First-principles data

La2PTe (space group P4/mmm), on the lattice of La2AsTe by r²SCAN => ⟨d$_{NN}$⟩ 3.170 Å, mean bond length between the P site and its 6 nearest neighbours 3.173 Å